Relaxed structures from a DFT study of an O vacancy near the interface of amorphous SiO2 on β-Ga2O3(-201)

They can include metastable forms and reference structures, such as a clean host or a free molecule. Learned potentials proposed many of the starting structures, and made any amorphous part.

A periodic cell (Ga60O155Si33, charge +1, net moment 1 μB), relaxed in HSE06:
248
Lattice="10.5862 0 0 0.3246 10.5813 0 0 0 27.0751" pbc="T T T"
Ga 4.295 6.723 0.081
Si 2.932 9.648 0.115
Ga 8.008 0.58 0.346
Ga 10.294 2.849 0.612
Ga 1.747 4.788 0.685
O 9.81 1.068 0.831
O 3.51 5.215 0.794
O 3.333 8.22 0.822
O 5.904 7.15 0.895
O 1.478 2.998 1.027
O 7.978 9.423 0.964
O 8.917 6.433 1.065
O 10.732 8.8 1.335
O 2.091 0.018 1.372
O 6.956 1.62 1.403
Ga 6.305 8.839 1.393
O 4.118 2.369 1.521
O 6.303 4.44 1.458
O 9.094 3.775 1.593
O 5.081 10.128 1.649
O 0.831 5.976 1.735
Ga 0.165 0.077 2.239
Ga 4.566 4.099 2.208
Ga 7.452 3.2 2.313
Ga 6.622 6.07 2.308
Ga 8.965 8.521 2.343
Ga 5.357 1.233 2.358
Ga 2.477 2.148 2.425
Ga 9.667 5.377 2.516
Ga 1.183 7.511 2.703
Ga 3.533 9.748 2.777
O 7.193 7.991 3.016
O 0.8 1.53 3.263
O 9.558 10.068 3.287
O 2.967 3.73 3.363
O 5.094 5.673 3.358
O 1.732 9.213 3.427
O 5.8 2.859 3.473
O 7.959 5.288 3.455
O 9.994 7.293 3.47
O 3.465 0.839 3.591
O 6.386 0.075 3.666
O 8.543 2.254 3.676
O 0.139 4.356 3.737
O 4.566 8.487 3.685
O 2.353 6.515 3.758
Ga 8.046 0.596 4.217
Ga 10.236 2.66 4.219
Ga 1.837 4.814 4.266
Ga 4.069 6.82 4.296
Ga 6.224 9.026 4.316
Ga 5.599 3.064 5.286
Ga 7.761 5.206 5.306
Ga 1.53 9.399 5.339
Ga 3.413 0.954 5.443
Ga 9.899 7.303 5.371
O 1.022 7.718 5.847
O 3.237 9.814 5.843
O 5.118 1.397 5.91
O 7.284 3.535 5.87
O 9.453 5.617 5.892
O 0.046 0.033 6.045
O 6.573 6.408 6.021
O 8.7 8.516 6.008
O 7.895 0.706 6.081
O 2.236 2.154 6.127
O 10.096 2.794 6.085
O 4.43 4.24 6.082
O 1.678 4.905 6.113
O 3.847 7.001 6.117
O 6.007 9.147 6.115
Ga 0.679 1.566 7.138
Ga 8.294 2.453 7.1
Ga 10.496 4.528 7.132
Ga 5.052 5.77 7.119
Ga 2.079 6.64 7.115
Ga 7.184 7.909 7.138
Ga 9.373 10.041 7.084
Ga 6.098 0.356 7.177
Ga 2.89 3.669 7.159
Ga 4.236 8.783 7.152
O 9.494 1.216 8.114
O 3.271 5.399 8.137
O 0.519 6.075 8.12
O 5.438 7.53 8.109
O 2.663 8.198 8.088
O 7.608 9.667 8.104
O 4.836 10.355 8.115
O 6.776 1.874 8.188
O 1.091 3.313 8.182
O 8.94 3.944 8.168
O 10.416 8.927 8.238
O 1.709 0.467 8.323
O 6.102 4.703 8.318
O 8.252 6.797 8.285
O 3.925 2.595 8.386
Ga 7.772 5.139 8.927
Ga 9.933 7.267 8.851
Ga 1.506 9.381 8.878
Ga 3.372 0.936 9.003
Ga 5.597 3.057 8.989
Ga 9.352 1.323 9.966
Ga 3.133 5.504 10.003
Ga 5.271 7.649 9.984
Ga 7.435 9.797 9.986
Ga 0.952 3.412 10.066
O 6.999 8.064 10.397
O 9.166 10.219 10.393
O 4.83 5.942 10.468
O 0.428 1.749 10.58
O 2.639 3.853 10.614
O 9.818 7.289 10.69
O 4.182 8.905 10.675
O 1.314 9.398 10.699
O 5.976 0.352 10.818
O 3.149 1.129 10.804
O 5.634 3.226 10.833
O 7.666 5.188 10.789
O 2.024 6.754 10.753
O 10.352 4.561 10.935
O 8.321 2.268 11.276
Ga 7.975 7.024 11.624
Ga 10.222 9.158 11.621
Ga 0.495 6.167 11.692
Ga 2.697 8.354 11.74
Ga 5.743 4.907 11.82
Ga 1.49 0.69 11.927
Ga 6.426 1.82 11.977
Ga 3.544 2.787 12.035
Ga 8.766 4.123 11.999
Ga 4.664 10.44 11.966
O 8.635 8.645 12.452
O 10.375 0.162 12.635
O 6.366 6.469 12.628
O 2.939 9.985 12.685
O 4.765 1.574 12.784
O 4.196 4.409 12.83
O 0.687 7.845 12.819
O 1.928 2.296 12.931
O 8.966 5.94 12.949
Ga 9.12 1.396 12.962
O 1.427 5.137 12.996
O 3.658 7.262 12.979
O 6.995 3.685 13.159
O 5.707 9.358 13.168
O 7.476 0.728 13.34
O 9.693 3.088 13.348
Ga 3.091 5.676 13.59
Ga 7.478 9.498 13.552
Ga 0.845 3.53 13.737
Ga 5.378 7.632 13.713
Si 8.414 6.564 14.426
O 7.393 7.84 14.531
Si 0.553 7.869 14.452
Si 6.997 3.86 14.816
O 0.842 9.37 14.921
O 1.675 6.851 15.02
O 9.783 7.204 15.041
O 7.799 5.243 15.161
O 5.498 3.965 15.445
O 0.75 4.191 15.435
O 4.822 7.282 15.396
O 7.657 2.544 15.508
O 9.229 0.383 15.597
O 3.146 5.146 15.609
Si 1.511 5.498 15.926
Si 0.472 10.449 16.055
O 1.123 1.163 16.185
O 3.246 2.758 16.334
Si 4.179 4.066 16.346
Si 8.091 1.265 16.389
Si 4.836 8.06 16.765
O 6.836 0.376 16.898
O 3.873 9.384 16.855
Si 2.088 2.019 17.193
O 6.347 8.525 17.179
O 0.952 5.973 17.33
O 0.536 9.597 17.409
O 8.906 1.706 17.698
O 4.483 4.541 17.863
O 4.235 7.121 17.955
Si 6.708 9.845 18.026
O 2.926 1.071 18.166
O 1.257 3.017 18.164
O 8.107 4.113 18.178
Si 3.767 10.148 18.29
O 9.122 6.434 18.631
Si 4.875 5.874 18.73
O 6.472 6.091 18.731
Si 10.741 6.297 18.7
O 5.317 10.214 18.826
Si 8.471 2.705 18.868
Si 0.983 9.226 18.915
Si 7.901 5.457 19.055
O 7.933 9.59 19.066
O 0.727 7.678 19.248
O 2.564 9.467 19.165
O 7.121 2.167 19.596
Si 0.647 3.475 19.6
O 0.509 5.078 19.674
O 9.767 2.821 19.821
O 10.524 10.097 19.799
O 4.313 5.835 20.238
Si 8.995 9.809 20.277
O 7.908 5.003 20.609
O 1.567 3.093 20.837
Si 7.017 1.556 21.104
O 8.195 0.473 21.172
O 9.09 8.553 21.299
O 5.607 0.837 21.412
O 3.433 10.316 21.719
Si 4.415 5.601 21.84
O 3.651 2.368 22.033
Si 7.315 4.385 21.985
O 7.373 2.774 22.093
O 5.754 4.75 22.133
Si 4.199 0.88 22.198
Si 2.413 3.371 22.178
O 3.057 4.842 22.287
O 0.941 8.774 22.388
O 0.912 0.725 22.561
Si 2.08 9.939 22.612
O 4.549 6.935 22.747
Si 9.911 8.621 22.701
O 8.254 4.96 23.153
Si 0.234 1.956 23.361
O 1.442 3.075 23.464
O 9.499 7.288 23.524
O 9.394 9.927 23.535
O 4.428 0.708 23.8
Si 8.32 6.295 24.05
O 6.864 6.957 24.031
O 2.759 9.582 24.031
Si 5.286 7.265 24.168
O 5.28 8.856 24.428
Si 4.205 10.02 24.613
O 10.302 1.319 24.801
Si 9.136 0.152 24.929
O 4.519 6.554 25.388
O 7.856 0.832 25.624
O 8.63 5.836 25.565
O 9.752 9.545 26.015
O 4.012 10.305 26.2
O 1.64 9.325 26.309
O 10.77 7.126 26.352
O 10.651 4.593 26.73
Si 9.691 5.968 26.749
Si 0.266 8.669 26.741

A periodic cell (Ga60O155Si33), relaxed in HSE06:
248
Lattice="10.5862 0 0 0.3246 10.5813 0 0 0 27.0751" pbc="T T T"
Ga 4.345 6.74 0.135
Si 2.974 9.625 0.097
Ga 8.089 0.583 0.347
Ga 1.846 4.841 0.664
O 9.845 1.096 0.81
O 3.618 5.231 0.864
O 5.985 7.166 0.874
O 3.353 8.225 0.88
O 8.08 9.399 0.905
O 1.532 3.06 0.964
O 9.014 6.448 1.01
O 10.742 8.945 1.246
O 2.171 0.052 1.317
O 9.32 3.728 1.266
O 7.029 1.608 1.415
O 6.428 4.438 1.42
Ga 6.403 8.859 1.355
O 4.191 2.386 1.469
O 5.18 10.139 1.636
O 0.932 6.053 1.715
Ga 7.695 3.211 2.058
Ga 0.174 0.17 2.166
Ga 4.688 4.081 2.224
Ga 2.525 2.187 2.327
Ga 9.802 5.271 2.308
Ga 6.751 6.075 2.259
Ga 9.066 8.565 2.325
Ga 5.414 1.27 2.357
Ga 1.281 7.54 2.711
Ga 3.609 9.761 2.722
O 7.282 8.025 2.994
O 0.898 1.532 3.249
O 3.04 3.724 3.348
O 5.234 5.686 3.349
O 9.609 10.141 3.273
O 8.12 5.293 3.353
O 1.827 9.223 3.397
O 3.539 0.852 3.542
O 5.807 2.881 3.45
O 10.101 7.401 3.45
O 8.617 2.346 3.59
O 6.439 0.123 3.671
O 0.213 4.384 3.676
O 4.639 8.509 3.674
O 2.45 6.524 3.761
Ga 10.326 2.684 4.143
Ga 8.096 0.689 4.154
Ga 1.912 4.823 4.222
Ga 4.175 6.828 4.261
Ga 6.3 9.056 4.278
Ga 5.65 3.084 5.244
Ga 7.848 5.206 5.198
Ga 9.971 7.325 5.317
Ga 1.602 9.415 5.289
Ga 3.474 0.976 5.379
O 7.34 3.561 5.83
O 1.088 7.743 5.838
O 3.296 9.844 5.833
O 5.165 1.425 5.909
O 9.514 5.642 5.856
O 0.118 0.036 6.032
O 7.963 0.744 6.038
O 10.16 2.807 6.03
O 6.664 6.401 5.98
O 8.773 8.524 6.002
O 2.303 2.162 6.113
O 4.49 4.255 6.071
O 1.732 4.915 6.081
O 3.924 7.015 6.092
O 6.076 9.161 6.089
Ga 8.35 2.472 7.049
Ga 9.435 10.056 7.038
Ga 6.153 0.372 7.143
Ga 0.737 1.577 7.095
Ga 2.947 3.683 7.128
Ga 10.554 4.545 7.081
Ga 5.128 5.782 7.075
Ga 2.139 6.655 7.079
Ga 7.254 7.913 7.092
Ga 4.298 8.797 7.115
O 9.546 1.231 8.081
O 8.999 3.957 8.133
O 3.314 5.411 8.114
O 0.575 6.087 8.099
O 5.504 7.538 8.079
O 2.728 8.208 8.076
O 7.663 9.691 8.079
O 4.899 10.36 8.111
O 6.836 1.892 8.168
O 1.135 3.323 8.155
O 10.46 8.951 8.239
O 1.751 0.485 8.318
O 6.15 4.721 8.306
O 8.301 6.818 8.281
O 3.969 2.615 8.383
Ga 9.989 7.28 8.828
Ga 7.828 5.148 8.89
Ga 1.56 9.39 8.855
Ga 3.421 0.948 8.976
Ga 5.648 3.07 8.964
Ga 9.379 1.328 9.924
Ga 5.305 7.657 9.945
Ga 0.979 3.417 10.031
Ga 3.155 5.513 9.97
Ga 7.459 9.816 9.952
O 7.024 8.085 10.392
O 9.184 10.237 10.4
O 4.848 5.958 10.452
O 0.444 1.761 10.572
O 2.656 3.869 10.607
O 9.853 7.295 10.679
O 4.216 8.903 10.665
O 1.343 9.397 10.687
O 6.004 0.363 10.814
O 3.171 1.137 10.786
O 5.658 3.24 10.817
O 7.702 5.194 10.762
O 2.053 6.757 10.752
O 10.39 4.567 10.927
O 8.347 2.28 11.25
Ga 7.998 7.022 11.598
Ga 10.247 9.155 11.608
Ga 0.528 6.172 11.686
Ga 2.73 8.357 11.726
Ga 5.744 4.914 11.8
Ga 1.511 0.692 11.906
Ga 4.688 10.447 11.943
Ga 6.439 1.842 11.976
Ga 3.551 2.794 12.021
Ga 8.796 4.126 11.968
O 8.664 8.631 12.454
O 10.402 0.158 12.631
O 6.379 6.464 12.613
O 2.964 9.991 12.67
O 4.774 1.582 12.772
O 4.202 4.418 12.827
O 0.692 7.84 12.839
Ga 9.139 1.396 12.905
O 1.937 2.302 12.926
O 8.958 5.921 12.941
O 1.435 5.147 13.017
O 3.664 7.263 12.984
O 6.973 3.647 13.164
O 5.715 9.361 13.164
O 7.502 0.726 13.319
O 9.699 3.087 13.332
Ga 7.49 9.496 13.523
Ga 3.102 5.678 13.61
Ga 0.848 3.532 13.739
Ga 5.392 7.63 13.712
Si 8.384 6.537 14.409
O 7.372 7.826 14.514
Si 0.526 7.855 14.47
Si 6.955 3.824 14.819
O 9.751 7.174 15.038
O 0.796 9.352 14.973
O 7.75 5.22 15.146
O 1.643 6.848 15.072
O 0.719 4.185 15.445
O 4.767 7.262 15.379
O 7.615 2.516 15.531
O 5.453 3.922 15.463
O 3.116 5.13 15.64
O 9.187 0.35 15.661
Si 1.477 5.486 15.962
Si 0.424 10.416 16.124
O 1.079 1.127 16.279
Si 8.039 1.239 16.425
O 3.17 2.758 16.403
Si 4.14 4.041 16.379
Si 4.764 8.014 16.764
O 6.778 0.341 16.917
O 3.792 9.33 16.896
O 6.282 8.482 17.138
Si 2.051 1.982 17.283
O 0.911 5.928 17.384
O 0.48 9.563 17.478
O 8.831 1.686 17.747
O 4.465 4.509 17.894
O 4.178 7.073 17.963
Si 6.661 9.774 18.014
O 2.949 1.036 18.202
O 8.027 4.09 18.21
O 1.22 2.925 18.308
Si 3.719 10.091 18.336
O 9.087 6.371 18.72
Si 4.825 5.847 18.77
O 6.42 6.101 18.766
Si 10.711 6.251 18.77
Si 8.373 2.682 18.913
O 5.281 10.112 18.853
Si 0.906 9.216 19
O 7.903 9.464 19.012
Si 7.829 5.424 19.105
O 2.497 9.469 19.233
O 0.673 7.653 19.311
O 6.99 2.142 19.578
Si 0.575 3.416 19.725
O 0.494 5.029 19.742
O 9.662 2.804 19.883
O 10.41 10.09 19.856
O 4.244 5.793 20.271
Si 8.867 9.751 20.292
O 7.76 4.933 20.641
O 1.439 3.026 21.011
O 7.817 0.329 21.143
Si 6.736 1.519 21.068
O 5.199 1.049 21.326
O 9.051 8.518 21.324
Si 4.291 5.557 21.889
O 2.59 0.131 21.982
Si 7.178 4.289 22.017
O 7.203 2.676 22.08
O 5.608 4.651 22.173
O 2.846 4.929 22.312
Si 3.928 1.032 22.357
Si 2.139 3.466 22.409
O 3.43 2.531 22.576
O 4.53 6.882 22.784
Si 9.637 8.662 22.836
O 0.612 9.231 22.821
O 8.21 4.803 23.135
Si 1.95 10.102 23.198
O 9.398 7.2 23.493
O 1.048 3.278 23.614
O 8.718 9.754 23.604
O 4.481 0.54 23.792
O 3.01 9.167 23.985
O 9.502 1.523 24.124
Si 8.306 6.124 24.056
O 6.812 6.675 24.085
O 1.315 0.775 24.187
Si 5.291 7.158 24.207
O 5.517 8.738 24.47
Si 0.391 2.087 24.571
Si 4.359 9.823 24.616
Si 8.698 0.254 24.758
O 4.444 6.554 25.429
O 8.702 5.669 25.543
O 7.521 0.775 25.702
O 9.909 9.964 25.844
O 10.503 7.439 26.165
O 4.12 10.161 26.183
O 1.703 9.323 26.264
O 0.363 4.919 26.577
Si 10.801 8.916 26.644
Si 9.784 6.078 26.657
Ga 10.539 2.759 27.047

A periodic cell (Ga120O311Si66, charge +2), relaxed in HSE06:
497
Lattice="10.9108 10.5813 0 -10.2616 10.5813 0 0 0 27.0751" pbc="T T T"
Ga -6.275 6.713 0.112
Si -7.621 9.677 0.142
Ga 4.099 6.836 0.286
Ga 8.333 11.201 0.347
Ga -2.286 11.177 0.378
Ga -0.354 2.92 0.63
Ga 1.703 4.788 0.634
Ga 0.016 13.464 0.684
Ga 2.079 15.397 0.745
O -0.784 1.114 0.8
O 3.467 5.173 0.794
O -7.199 8.248 0.791
O 3.838 15.813 0.836
O -4.671 7.17 0.889
O 5.812 7.186 0.918
O -2.61 9.424 0.944
O 8.021 9.433 0.894
O -0.497 11.695 0.851
O 1.435 3 0.959
O -1.66 6.548 1.073
O -1.311 17.101 1.08
O 2.377 10.915 1.215
O 1.761 13.653 1.156
O 0.148 8.891 1.266
Ga 6.351 8.854 1.33
O 0.521 19.416 1.309
O 3.025 8.01 1.357
Ga -4.275 8.859 1.424
O -8.193 10.604 1.372
O -3.344 12.232 1.411
O 7.264 12.233 1.374
O -4.296 4.472 1.456
O 5.121 10.13 1.523
O -6.181 12.963 1.515
O 4.442 12.977 1.484
O -3.989 15.06 1.474
O -1.524 3.86 1.597
O -5.534 10.142 1.626
O -1.212 14.429 1.589
O 0.819 5.975 1.686
O 1.142 16.613 1.736
Ga -10.118 10.688 2.215
Ga -5.736 14.706 2.203
Ga 4.892 14.672 2.23
Ga -3.974 6.093 2.326
Ga -1.575 8.476 2.281
Ga 0.462 10.662 2.294
Ga 5.643 11.803 2.33
Ga -2.844 13.815 2.316
Ga 7.759 13.811 2.31
Ga -3.699 16.693 2.336
Ga -1.287 19.084 2.296
Ga 1.474 7.554 2.407
Ga 3.508 9.62 2.41
Ga -4.94 11.837 2.367
Ga 2.802 12.679 2.412
Ga -7.821 12.769 2.416
Ga -0.901 5.477 2.541
Ga -0.616 15.999 2.55
Ga -7.057 9.77 2.809
Ga 1.512 18.101 2.757
O -3.403 8.005 3.011
O 7.194 8.022 2.975
O 0.782 1.556 3.235
O 9.549 10.074 3.237
O 1.695 9.322 3.319
O -1.079 10.063 3.269
O 1.097 12.12 3.305
O 2.928 3.756 3.353
O -5.495 5.68 3.373
O 5.046 5.699 3.369
O -0.568 7.293 3.413
O -8.842 9.217 3.443
O 3.314 14.265 3.4
O -2.635 5.315 3.457
O 3.801 11.332 3.459
O -4.495 13.463 3.473
O 6.117 13.451 3.456
O -2.329 15.916 3.465
O -0.268 17.897 3.482
O -2.043 2.259 3.64
O 6.712 10.679 3.615
O -6.812 11.448 3.591
O 0.129 4.377 3.721
O -6.021 8.494 3.684
O 4.538 8.545 3.656
O -3.913 10.671 3.657
O -1.744 12.858 3.662
O 0.456 14.959 3.735
O 2.306 6.569 3.784
O 2.685 17.072 3.762
Ga -0.365 2.691 4.207
Ga -2.241 11.189 4.19
Ga 8.366 11.184 4.187
Ga -0.048 13.26 4.216
Ga 1.814 4.868 4.252
Ga -6.517 6.827 4.306
Ga 4.03 6.892 4.27
Ga -4.354 9.027 4.317
Ga 6.174 9.071 4.27
Ga 2.173 15.363 4.266
Ga 1.534 9.419 5.225
Ga -2.821 5.23 5.304
Ga -0.665 7.329 5.286
Ga 3.729 11.514 5.31
Ga -4.669 13.664 5.289
Ga 5.916 13.655 5.271
Ga -2.507 15.803 5.315
Ga -9.052 9.41 5.356
Ga -6.849 11.555 5.447
Ga -0.363 17.894 5.386
O -3.304 3.55 5.849
O 1.015 7.772 5.846
O -7.344 9.83 5.843
O 3.213 9.831 5.831
O 1.353 18.304 5.842
O -1.128 5.652 5.88
O -5.145 11.994 5.912
O 5.418 11.977 5.858
O -2.979 14.127 5.868
O -0.809 16.206 5.894
O 0.043 0.047 6.04
O -4.017 6.42 6.024
O 6.571 6.421 6.026
O -1.88 8.515 5.99
O 8.705 8.528 6.012
O 0.374 10.618 6.01
O 2.231 2.17 6.126
O -0.497 2.81 6.071
O 1.669 4.927 6.107
O -6.741 7.016 6.122
O 3.842 7.028 6.107
O -4.579 9.158 6.113
O 6.008 9.168 6.085
O -2.374 11.294 6.062
O 8.218 11.298 6.052
O 2.579 12.721 6.083
O -0.17 13.388 6.079
O -5.836 14.835 6.085
O 4.759 14.833 6.081
O 2.004 15.485 6.11
Ga -1.199 10.04 7.04
Ga 0.673 1.586 7.13
Ga -2.299 2.468 7.077
Ga -0.093 4.559 7.116
Ga -5.534 5.781 7.12
Ga 5.042 5.793 7.106
Ga 2.067 6.677 7.092
Ga -3.39 7.92 7.126
Ga 7.176 7.929 7.122
Ga 4.218 8.804 7.126
Ga 9.365 10.056 7.074
Ga 6.402 10.946 7.136
Ga 1.019 12.135 7.089
Ga -1.965 13.039 7.091
Ga 3.219 14.238 7.131
Ga 0.239 15.11 7.129
Ga 2.408 17.225 7.114
Ga 2.883 3.694 7.15
Ga -6.346 8.794 7.155
Ga -4.158 10.947 7.168
O -1.101 1.23 8.101
O 3.265 5.42 8.127
O 0.523 6.093 8.12
O -5.147 7.543 8.109
O 5.435 7.553 8.095
O -7.926 8.211 8.086
O 2.668 8.208 8.099
O -2.977 9.676 8.094
O 7.602 9.687 8.088
O -5.749 10.37 8.114
O 4.836 10.361 8.106
O -0.766 11.8 8.09
O 3.596 15.987 8.131
O 0.844 16.664 8.117
O 1.083 3.329 8.175
O -1.65 3.959 8.15
O -0.182 8.951 8.244
O -3.485 12.467 8.185
O 7.087 12.464 8.15
O 1.424 13.892 8.163
O -1.321 14.533 8.168
O 0.153 19.523 8.233
O -4.486 4.713 8.318
O -2.339 6.811 8.291
O -8.559 11.064 8.319
O 2.022 11.065 8.32
O -4.166 15.303 8.314
O -2.012 17.395 8.28
O -6.343 13.196 8.384
O 4.247 13.187 8.377
Ga -0.655 7.284 8.837
Ga -0.329 17.86 8.842
Ga -2.814 5.149 8.919
Ga -9.082 9.394 8.874
Ga 1.501 9.393 8.863
Ga -2.492 15.734 8.913
Ga -6.893 11.535 8.993
Ga 3.692 11.525 8.981
Ga 5.92 13.643 8.973
Ga -4.667 13.654 8.979
Ga -0.909 11.912 9.936
Ga -1.232 1.331 9.952
Ga 3.132 5.518 9.988
Ga -5.312 7.661 9.979
Ga 5.271 7.662 9.966
Ga -3.152 9.811 9.97
Ga 7.434 9.808 9.966
Ga 1.279 13.998 10.045
Ga 3.457 16.093 9.992
Ga 0.952 3.424 10.056
O -3.588 8.081 10.404
O 6.999 8.076 10.39
O -1.429 10.239 10.403
O 9.165 10.23 10.387
O -5.758 5.955 10.465
O 4.826 5.958 10.469
O 0.425 1.761 10.576
O 2.636 3.87 10.615
O 0.742 12.343 10.577
O 2.96 14.445 10.609
O -0.765 7.298 10.684
O -6.402 8.911 10.679
O 4.19 8.909 10.686
O 1.316 9.406 10.693
O -0.437 17.883 10.686
O 1.641 19.989 10.697
O -2.919 5.194 10.785
O 2.033 6.761 10.768
O -4.285 10.942 10.818
O 6.308 10.937 10.822
O -7.115 11.721 10.798
O 3.473 11.718 10.79
O -4.635 13.821 10.829
O 5.965 13.811 10.82
O -2.592 15.781 10.781
O 2.356 17.343 10.762
O -0.23 4.57 10.939
O 0.101 15.153 10.929
O -1.942 12.864 11.26
O 8.65 12.857 11.27
Ga -2.605 7.032 11.615
Ga -0.361 9.166 11.612
Ga -2.288 17.615 11.613
Ga -0.039 19.747 11.614
Ga 0.498 6.176 11.69
Ga -7.886 8.363 11.743
Ga 2.701 8.362 11.742
Ga 0.821 16.759 11.69
Ga -4.524 15.499 11.816
Ga 6.072 15.495 11.799
Ga -8.77 11.277 11.917
Ga 1.814 11.276 11.911
Ga -1.816 4.131 11.995
Ga -5.92 10.449 11.958
Ga 4.666 10.443 11.96
Ga -3.839 12.415 11.972
Ga 6.751 12.41 11.973
Ga -6.719 13.378 12.027
Ga 3.867 13.367 12.015
Ga -1.489 14.717 11.981
O 8.637 8.652 12.445
O -1.939 8.645 12.457
O -4.217 6.47 12.626
O 6.368 6.476 12.625
O 0.118 10.749 12.632
O 10.703 10.748 12.635
O -7.645 9.995 12.684
O 2.939 9.996 12.681
O 4.193 4.419 12.839
O 0.69 7.843 12.823
O -5.499 12.165 12.78
O 5.089 12.161 12.776
O 4.529 14.989 12.812
O 1.017 18.438 12.829
O 1.929 2.301 12.929
O -1.624 5.943 12.948
Ga -1.139 11.989 12.915
Ga 9.448 11.986 12.939
O 2.252 12.885 12.924
O -1.291 16.532 12.942
O 1.421 5.147 13.012
O -6.928 7.271 12.993
O 3.653 7.279 13.013
O 1.748 15.734 13.008
O -4.881 9.368 13.169
O 5.701 9.366 13.181
O -3.282 14.274 13.164
O 7.325 14.259 13.157
O -0.893 3.095 13.348
O -2.777 11.32 13.334
O 7.808 11.319 13.346
O -0.573 13.679 13.335
Ga -3.106 9.509 13.533
Ga 7.476 9.508 13.536
Ga 3.088 5.683 13.594
Ga 3.427 16.25 13.566
Ga 0.846 3.533 13.737
Ga -5.201 7.637 13.711
Ga 5.385 7.633 13.72
Ga 1.166 14.118 13.73
Si -2.182 6.57 14.418
Si -1.844 17.154 14.417
O -3.201 7.849 14.524
O 7.396 7.849 14.521
Si 0.548 7.868 14.453
Si 0.882 18.462 14.461
Si -3.59 3.857 14.81
Si -3.27 14.451 14.819
O 0.846 9.373 14.912
O 1.183 19.963 14.942
O 1.659 6.848 15.047
O -0.814 7.209 15.04
O -0.481 17.8 15.042
O 1.991 17.448 15.057
O -2.803 5.249 15.158
O -2.456 15.831 15.156
O 0.769 4.17 15.449
O 4.867 7.241 15.416
O -5.754 7.285 15.4
O 5.815 14.518 15.43
O 1.069 14.773 15.436
O -2.611 13.125 15.501
O 7.989 13.137 15.528
O -4.755 14.569 15.49
O -1.025 10.95 15.63
O 9.595 10.998 15.633
O 3.476 15.723 15.586
O 3.146 5.164 15.671
Si 1.502 5.491 15.948
Si 1.844 16.073 15.924
Si 0.478 10.425 16.072
Si -10.084 10.46 16.08
O 1.166 1.161 16.257
O 1.452 11.715 16.266
Si 4.499 14.642 16.332
Si 4.2 4.11 16.409
Si -2.178 11.844 16.377
Si 8.445 11.87 16.41
O -6.986 13.373 16.434
O 3.535 13.356 16.365
Si 4.9 8.042 16.77
Si -5.736 8.051 16.771
O 3.958 9.383 16.828
O -6.7 9.379 16.877
O -3.437 10.952 16.888
O 7.211 10.951 16.927
O -4.223 8.507 17.195
O 6.42 8.498 17.172
O 0.894 5.945 17.346
Si -8.139 12.605 17.265
Si 2.433 12.574 17.255
O 0.557 9.52 17.395
O 1.332 16.497 17.368
O 0.87 20.173 17.432
O -1.668 1.754 17.724
O -1.39 12.302 17.699
O 4.832 15.122 17.841
O 4.528 4.592 17.927
O -6.344 7.119 17.963
O 4.293 7.159 18.007
Si -3.853 9.836 18.022
Si 6.769 9.814 18.028
O -7.29 11.645 18.223
O 3.347 11.637 18.173
O -2.236 14.717 18.167
O 1.295 2.991 18.275
O -2.465 4.158 18.257
Si -6.793 10.134 18.311
Si 3.839 10.124 18.272
O 1.617 13.516 18.295
Si 0.146 6.295 18.735
O -1.476 6.468 18.733
Si 5.17 16.44 18.742
Si 0.547 16.828 18.74
O -1.074 16.962 18.673
Si 4.908 5.919 18.813
O 5.379 10.164 18.837
Si -1.843 13.313 18.846
Si -2.106 2.733 18.907
O -4.146 6.089 18.855
Si 1.049 9.191 18.895
O -5.242 10.184 18.851
O -3.756 16.732 18.862
Si 1.322 19.786 18.923
O -2.601 9.61 19.036
O 2.629 9.433 19.122
O 7.994 9.55 19.072
Si -2.335 16.04 19.093
Si -2.695 5.485 19.154
O -8.009 9.472 19.204
O 0.778 7.655 19.273
O 1.095 18.235 19.266
O -3.184 12.77 19.597
O 7.458 12.773 19.63
Si 0.642 3.48 19.678
O 0.505 5.08 19.714
Si 0.947 14.01 19.691
O 0.922 15.626 19.736
O 0.028 10.093 19.775
O -0.562 13.448 19.807
O 0.295 20.655 19.845
O -0.82 2.818 19.88
Si -1.511 9.832 20.222
O 4.495 16.366 20.206
O 4.332 5.882 20.33
Si 9.013 9.802 20.305
O -2.275 15.547 20.635
O -2.679 5.026 20.711
O 1.506 3.149 20.98
O 1.691 13.553 21.028
O -1.929 11.117 21.085
Si -3.167 12.119 21.086
Si 7.316 12.157 21.128
O 8.448 11.013 21.199
O -1.467 8.6 21.272
O -1.101 19.119 21.325
O -4.514 11.266 21.416
O 5.85 11.517 21.352
O 3.336 10.296 21.736
O -7.07 10.152 21.794
O -6.555 12.779 21.785
Si 4.611 16.061 21.792
Si 4.492 5.594 21.926
Si -3.38 4.387 22.028
Si -2.87 14.932 22.008
O 5.93 15.16 21.999
Si -5.933 11.356 22.139
O -2.87 13.317 22.113
O 7.725 13.358 22.14
O -4.421 15.331 22.146
Si 2.558 3.258 22.165
O -9.486 11.309 22.243
Si 4.471 11.416 22.193
O 3.836 12.878 22.206
Si 2.593 13.876 22.319
O 3.242 15.353 22.28
O 3.202 4.702 22.377
Si -8.565 9.977 22.416
O 0.886 8.82 22.519
O 1.341 19.298 22.521
O -6.102 6.793 22.713
Si -0.757 8.701 22.729
Si 2.176 9.786 22.813
Si -0.351 19.163 22.754
O 4.57 6.874 22.911
O -1.921 15.492 23.175
O -2.697 5.122 23.281
O 1.528 11.161 23.322
O -1.267 7.384 23.522
O 9.453 9.935 23.525
O -1.326 10.022 23.496
O 1.819 2.75 23.574
O -0.822 17.866 23.581
Si 1.034 1.369 23.715
O 4.866 11.098 23.726
O 1.732 13.673 23.701
O -5.713 11.32 23.761
O 3.066 9.163 24.007
O -8.155 10.567 24.036
Si -2.489 6.488 24.118
Si -5.533 7.285 24.148
O -3.902 7.305 24.128
Si -1.939 16.789 24.127
O 6.811 6.711 24.191
O -6.108 8.813 24.239
Si 5.279 7.19 24.369
Si 1.227 12.298 24.399
Si 4.385 9.879 24.648
Si -6.546 10.274 24.633
O 5.535 8.774 24.662
O -0.154 1.254 24.761
O -0.347 12.17 24.754
Si 9.516 10.722 24.928
Si -1.296 10.832 24.892
O -6.133 6.514 25.407
O -2.075 6.035 25.608
O 4.364 6.65 25.568
O 8.285 11.471 25.603
O -1.568 16.359 25.622
O -2.616 11.318 25.656
O 1.983 12.024 25.822
O -0.738 9.7 25.932
O 9.836 9.541 25.986
O 4.042 10.44 26.128
O -8.856 9.292 26.249
O -6.618 10.481 26.211
O 0.166 7.241 26.303
O 1.739 9.395 26.306
O 0.556 17.712 26.337
O -0.011 4.676 26.674
Si -0.923 6.092 26.732
Si 0.319 8.789 26.691
Si 2.549 10.747 26.662
Si 0.664 19.248 26.734
O 0.43 15.189 26.77
Si -0.513 16.565 26.799
